First-principles data

| Compound | Symmetry | System | Functional | Remark | Result |
|---|---|---|---|---|---|
| Al(CH₃)₂(NH₂) + NH₃ → Al(CH₃)(NH₂)₂ + CH₄ (gas-phase protonolysis) | - | - | ωB97X-D3(BJ) | - | length of the first reactant's aluminum–carbon bond undergoing reaction 1.95 Å; Mayer bond index for the Al-C bond that reacts in the first reactant 1.07; q(Al) (Hirshfeld, reactant 1) 0.58 e; length of the reacting H–N bond in the second reactant 1.01 Å; Mayer bond index for the H-N bond that reacts in the second reactant 1.00 |
| 4H-carborundum | - | hydrogen in an interstitial position next to vanadium replacing silicon, 4H polytype, charge -2, spin 1, on the quasi-cubic site of Si, about Cs symmetry, nucleus: Si with 4 C at 1.83 to 1.93 Å and 1 H at 1.87 Å, 2.94 Å from the atom with the most spin, mean of 2 alike | HSE | the isotropic part lacks core polarization | weakest principal silicon-29 hyperfine coupling -16.6 MHz; median-magnitude eigenvalue of A(²⁹Si) -16.9 MHz; largest-magnitude principal component of A(²⁹Si) -19.0 MHz |
| hydroxylated α-Al2O3(1-102), with 4.1 terminal OH and 4.1 bridging OH per nm², after adsorbing 4.9 HCl per nm² | - | reaction HCl(g) → HCl(surface, split or whole), 1.22 nm² cell | r2SCAN+rVV10 | not checked against measurements; the starting surface has a lower form | mean energy change of the reaction on going from zero to this coverage -1.78 eV; average reaction energy from 3.3 per nm² to this coverage -1.11 eV |
| diamond (carbon) | - | vacancy–magnesium defect pair (V_C–Mg_C), charge +1, spin 3/2, about C2h symmetry, nucleus: C with 3 C at 1.48 to 1.52 Å and 1 Mg at 2.10 Å, 2.79 Å from the atom with the most spin, mean of 4 alike | PBEsol on HSE06 geometries | a state with opposed spins is lower; the ground state is unsure; not a gapped ground state in this method | isotropic HFCC for ¹³C 23.1 MHz; ¹³C anisotropic hyperfine parameter b (A∥ = a + 2b) 9.76 MHz; atomic spin population (Voronoi partitioning) 0.259 electrons |
| H interstitial in amorphous In-W-Zn-O (In:W:Zn = 3:1:2) | - | 155-atom sample no. 3 | HISS + transition-state theory with r2SCAN prefactors | a learned potential made the glass; the activation energy is too high, to judge by measurements on In-Ga-Zn oxides | common logarithm of the defect's effective diffusion coefficient in cm² s⁻¹, 100 °C, EF = EC, trapping at charge -1 included -21.3; common logarithm of the defect's effective diffusion coefficient in cm² s⁻¹, 200 °C, EF = EC, trapping at charge -1 included -17.0; common logarithm of the defect's effective diffusion coefficient in cm² s⁻¹, 300 °C, EF = EC, trapping at charge -1 included -14.2; common logarithm of the defect's effective diffusion coefficient in cm² s⁻¹, 400 °C, EF = EC, trapping at charge -1 included -12.2 |
| monoclinic zirconium(IV) oxide | - | nitrogen–hafnium defect pair (N_O–Hf_Zr), charge +2, spin 1/2, on the O site with 3 Zr at a mean 2.09 Å, about C1 symmetry, nucleus: O with 1 Hf at 2.13 Å and 3 Zr at 2.14 to 2.29 Å, 2.61 Å from the atom with the most spin | HSE | - | smallest-magnitude principal value of the ¹⁷O hyperfine tensor -1.17 MHz; ¹⁷O HFC principal value Aii (second largest in magnitude) -1.33 MHz; oxygen-17 hyperfine interaction tensor eigenvalue farthest from zero -7.59 MHz; core-polarization contribution to the ¹⁷O isotropic hyperfine coupling constant 1.44 MHz |
| gallium mononitride | - | fluorine–cadmium defect pair (Fᵢ–Cd_Ga), charge -1, spin 1/2, about C1 symmetry, nucleus: F with 3 Ga at 1.99 to 2.17 Å, 1 N at 2.24 Å and 1 Cd at 2.37 Å, part of the defect, 2.24 Å from the atom with the most spin | HSE | - | atomic spin population (Voronoi partitioning) 0.044 electrons; integrated s spin density inside the atomic PAW sphere 0.001 electrons; PAW-sphere p spin population of the atom 0.042 electrons |
| gallium monoarsenide | #216 | interstitial F atom at the As-type core of a perfect 60-degree dislocation, Burgers vector 1/2⟨110⟩, line along ⟨110⟩, glide plane (111), core structure: glide set, with a 5/7 ring and a single period, one defect per 16.0 Å of line | r²SCAN | not checked against measurements; includes the potential of a charged line, which depends on the cell | core-site defect level (+1/-1) above bulk Ev 0.59 eV |
| (101) face of α-cristobalite (SiO₂) bearing 4.9 single silanols (≡Si–OH) per square nanometre | - | reaction O-SiI3* + H2O → O-SiI2(OH)* + HI (co-reactant's ligand exchange; following O-H* + SiI4 → O-SiI3* + HI; the grafted Si is bonded to one O of the surface), 1.63 nm² cell | HSE06-D3(BJ)//r2SCAN+rVV10 | r2SCAN+rVV10 missed its lab check on barriers | barrier height ΔE‡ referenced to the adsorbed reactant state 0.91 eV; barrier height measured from the separated reactants 0.16 eV; ΔE‡_rev (adsorbed products → TS) 1.02 eV |
| rhombohedral barium metatitanate | - | palladium in an interstitial position (Pdᵢ) | DD-RSH-CAM | - | distance between Pd and its nearest neighbor O in the +4 charge state 1.94 Å; distance between Pd and its nearest neighbor O in the +2 charge state 1.98 Å; distance between Pd and its nearest neighbor O in the +1 charge state 2.14 Å; distance between Pd and its nearest neighbor O in the 0 charge state 1.98 Å |
| excess helium atom in a-Ru₅₀Ta₅₀ | - | mean over cells | r²SCAN | not checked against measurements; a learned potential made the glass | zero-point correction to the activation energy of permeation (from He gas) 0.07 eV |
| formation of [Mn(C₂O₄)₂(H₂O)₂]²⁻ from [Mn(C₂O₄)(H₂O)₄] and C₂O₄²⁻ with release of 2 H₂O in aqueous solution | - | ligand, in any protonation state: oxalate | ωB97M-V/C-PCM//B3LYP-D4 with no outer waters | the same calculation in ωB97M-V/SMD missed its lab check | log10 of the stability constant at 25 °C 12.7 |
| amorphous multicomponent oxide with In, Ga and Zn cations in a mole ratio of 1:3:2 | - | O atom (bonded to 2 Ga and 1 Zn; 3.65 Å from the defect) at an O vacancy (charge +2; the missing O was bonded to 2 In and 1 Ga; nearest metals In at 2.2 Å, Ga at 2.8 Å, In at 3.0 Å, Zn at 3.2 Å and Ga at 3.3 Å) | r²SCAN | not checked against measurements; a learned potential made the glass; without the cell's charged background, about 0.2 eV higher per unit of positive charge; with the core hole its sign may differ | initial-state O 1s core-level binding energy shift relative to the O average in the defect-free film 0.11 eV; initial-state ΔBE(O 1s) vs. the same atom without the defect 0.06 eV |
| gas-phase oxidative addition Ru(acac)2(CO) + HI → RuH(acac)2I(CO) | - | acac: acetylacetonate | r2SCAN-D4//ωB97X-D3(BJ) | the same calculation in ωB97M-V missed its lab check on transition metals' reaction enthalpies; a species has a lower, rearranged form | enthalpy of reaction at 298 K -30.1 kJ/mol |
| amorphous InGaO_x (In/Ga = 1/5) | - | O atom (bonded to 2 Ga at 1.82 to 1.85 Å), defect-free, quenched sample 5 | LAK on r2SCAN geometries | such values missed their lab check; a learned potential made the glass | ¹⁷O quadrupole coupling constant (C_Q) 5.44 MHz |
| glassy GeSe | - | reaction Ge-Ge + NH3 → Ge-NH2 + H-Ge of one molecule with one Ge-Ge bond, at one 2.47 Å bond picked as typical, with the attacked Ge bonded to 2 Se and 2 Ge, and the leaving Ge to 2 Se and 2 Ge at angles of 91°, 102° and 151° to the bond | r2SCAN+rVV10 | a learned potential made the glass | ZPE correction to the energy of the reactant complex (relative to the isolated molecule and pristine glass) 0.11 eV; zero-point vibrational energy (ZPVE) correction to the saddle-point energy relative to the free molecule and the gas-free glass -0.06 eV; ZPE correction to the reaction energy (from the gas-phase molecule and pristine glass) -0.04 eV |
| Si2CN4 | Aea2 | interstitial Pd | HSE | a lower state may be missing; this method missed its lab check on levels | ZPL energy for electron capture by the +1 charge state 3.40 eV; reorganisation energy λ for electron capture by a centre of charge +1 1.30 eV; mean phonon energy ħω for electron capture at q = +1 72 meV; classical energy barrier to non-radiative electron capture by the defect in charge state +1 0.85 eV; emission maximum assuming radiative electron capture by a center of charge +1 2.11 eV; emission FWHM at room temperature for electron capture in charge state +1 0.76 eV |
| tantalum(III) nitride | #189 | helium diffusing interstitially, at the highest saddle for diffusion along [001], He next to 3 Ta and 3 N | r²SCAN | - | He Bader charge -0.11 e; volume of the He atom's Bader basin 3.3 Å³ |
| Al(C2H5)3 adsorbed on Al-terminated γ-TiAl(110) precovered with 2.9 CH3CH(CH3)O per nm² | - | 1.37 nm² cell | r2SCAN+rVV10//rev-vdW-DF2 | the same calculation in rev-vdW-DF2 missed its lab check on clean surfaces; it may split as it lands; an adsorbed state may be short-lived; the slab's lower magnetic state isn't used; it binds differently on the clean surface | shift in adsorption energy vs. the clean surface (positive if weaker) 0.19 eV |
| amorphous SiOCN network in which 11% of the atoms are hydrogen (simulation cell Si₄₀O₄₀N₁₈C₁₀H₁₄) | - | reaction Si-N + H2S → Si-SH + H-N of one molecule with one Si-N bond, at one 1.72 Å bond picked for a low transition state, with the attacked Si bonded to 1 O and 3 N, and the leaving N to 1 H and 2 Si at angles of 116° and 116° to the bond, with the molecule beside it, before it reacts | r2SCAN+rVV10 | the glass is a bond-switching model | Bader atomic charge Q of the attacked silicon centre 3.14 e; Bader charge q(N) of the leaving atom -1.97 e; QTAIM charge of the molecule's S atom 0.01 e; QTAIM charge of the transferred H atom -0.01 e |
| aqueous cleavage of the Si-C bond of SiF₃-CH₂Cl (a cluster model of a low-k film, as made or after a plasma) by HF₂⁻ | - | 3 further explicit waters, etchant at 1 mol/L, associative path | ωB97M-V/SMD//B3LYP-D4 | this method missed its lab check | ΔE_elec of the reactant complex vs. separated reactants -23.9 kJ/mol; electronic energy of adduct IM1 with respect to the separated reactants -83.3 kJ/mol; SCF energy of TS2 relative to the separated reactants, Si-F bond making with H transfer -64.5 kJ/mol; electronic energy change on forming the second intermediate (an adduct) from the isolated reactants -91.1 kJ/mol; E_rel(TS3) vs. separated reactants, Si-C breaking, 2 H transferred 7.6 kJ/mol; product complex (PC) electronic energy relative to infinitely separated reactants -223.1 kJ/mol |
| Al-site Si near the a-Al₂O₃/a-SiO₂ interface | - | 1.0 Å into the amorphous Al2O3 from interface 2, at a site bonded to 4 O | HSE | one site in one model; a metastable level; the glass itself may hold the carrier; this method missed its lab check | charge transition level above the a-Al₂O₃ VBM for -1 → 0, at the fixed geometry of the initial charge state 3.17 eV; structural relaxation energy after vertical charging, q = -1 to q = 0 1.94 eV; total mass-weighted displacement, 0/-1 3.0 amu^½ Å |
| H-terminated Ge(100)-(2×1) (one H per dimer atom) | - | etch step (*Ge)Ge(OH)3 + HF(g) → *GeH + GeF(OH)3(g) (HF breaking the last Ge-Ge back bond; once the site has reacted with 2 H2O), 1.28 nm² cell | r2SCAN+rVV10 | its k-points omit Γ, so the gap may be too wide; may include the relief of strain in an etched pit | highest occupied energy level of the slab relative to vacuum after the reaction step and removal of any gaseous product -4.94 eV; position of the slab's lowest empty electronic level after the step and loss of any gaseous product (vacuum level set to zero) -3.44 eV |
| ZnMgSe₂ | #115 | titanium in an interstitial position (Tiᵢ), an ordered alloy, in the growth that favours it most, with chemical potentials relative to the elements of -1.02 eV for Ti | r2SCAN+rVV10 with HSE06 band edges | a lower state may be missing; an unsure finite-size correction; not checked against measurements | defect formation energy of the +4 charge state for EF at the valence band edge -1.63 eV; defect formation energy of the +3 charge state for EF at the valence band edge -1.38 eV |